Computed values

Crystal; Space group; System; Theory; Remark; Result
Fe₂Ir₅Ni₂; #12; (110) facet, 10.6 Å thick film; OFR2; not the ground state; "near-Fermi-level density of states (DOS, window half-width ≈ 0.2 eV) 1.331 states/eV per atom; spin polarization P close to the Fermi level -5.01 %; maximum atom-resolved spin moment 2.992 Bohr magnetons"
MgBeZnTe₃; #156; (112̄0) facet, 4.2 Å thick film; HISS+SOC; -; E_vac − E_VBM 6.4 eV
ordered TiTa₀.₅Nb₀.₅C₂; #47; neutral Nb vacancy, 32 atoms per supercell, pure elements as reference; mBEEF; doubtful: it includes the strain energy of another functional's geometry; defect formation enthalpy ΔHf 6.3 eV
ordered Ta₁.₅Nb₁.₅GaN; #8; -; r²SCAN-L; -; formation energy -0.7 eV per atom
ordered Hf₀.₅Zr₀.₅SSe; #11; freestanding sheet, 4 monolayers; DFT-LDA; doubtful: the k-points may have missed a band edge, or a crossing of bands; E_vac − E_CBM 5.5 eV
Ca3InNSb2; Immm; -; r²SCAN; -; "lattice parameter a 4.615 angstrom; length of lattice vector b 4.727 angstrom; cell parameter along the c axis 15.93 angstrom"
Ti3Zn2Ga; C2/m; Cd substituting for Ga, 1 in 6; GGA-PBEsol; -; near-Fermi-level density of states (DOS, window half-width ≈ 0.4 eV) 0.918 states/eV per atom
ordered Zr₀.₆Ti₀.₄O; #12; -; MACE-MPA-0 (machine-learned potential); -; formation energy -2.5 eV per atom
In3Ga2P5; Imm2; (100) surface, 8.0 Å film; HSE; -; calculated smallest direct gap 1.917 eV
Ba₂BiAs₅; #8; -; HSE; doubtful: it includes the strain energy of another functional's geometry; formation energy -0.7 eV per atom
HfZrRuCo; #216; (110) facet, 4.5 Å thick film; r²SCAN; -; "average distance from each atom to its closest neighbor 2.585 angstrom; slab thickness d between the centres of the outermost atoms 2.372 angstrom; shortest nearest-neighbor distance 2.583 angstrom"
Ca₃Pt₂Ni₇; #166; neutral Ca vacancy (16-fold site), 36-atom supercell; HSE; -; "near-Fermi-level density of states (DOS, window half-width ≈ 0.4 eV) 0.234 states/eV per atom; spin polarization P close to the Fermi level -6.75 %; maximum atom-resolved spin moment 0.986 Bohr magnetons"